{"formula": "a-SiO2 with an OH site density of 4.1 sites/nm²", "case": "reaction [C4H10O2Si]H* + Ru(EtCp)2 → [C4H10O2Si]Ru(EtCp)* + EtCpH (Ru(EtCp)2 = bis(ethylcyclopentadienyl)ruthenium) at a full inhibitor layer of butyltrihydroxysilane (bound by Si(nBu)(OH)3 + H* → SiC4H11O2* + H2O; 2.8 per nm²), less one molecule per cell,, 1.45 nm² of surface per supercell", "xc": "r2SCAN+rVV10", "remark": "an unconfirmed saddle; one patch of a glass that a learned potential made; the slab has a lower form", "reacting H-C distance at the transition state [Å]": 1.37, "reacting Ru-O distance at the transition state [Å]": 2.21, "reacting O-H distance at the transition state [Å]": 1.22, "reacting Ru-C distance at the transition state (shortest of 5) [Å]": 2.25, "reacting Ru-C distance at the transition state (longest of 5) [Å]": 3.06}